Computed values

Crystal & System & Theory & Remark & Switching barrier E$_{b}$ [meV per formula unit] \\
\hline
(Mg, Zr)-codoped w-AlN with Mg on 25% and Zr on 25% of cation sites & σ = 0, Al$_{24}$Mg$_{12}$Zr$_{12}$N$_{48}$ SQS (one configuration), homogeneous P reversal, wurtzite → h-BN-like → inverted wurtzite & HSE06 on r2SCAN+rVV10 geometries & not checked against measurements & 43.5 \\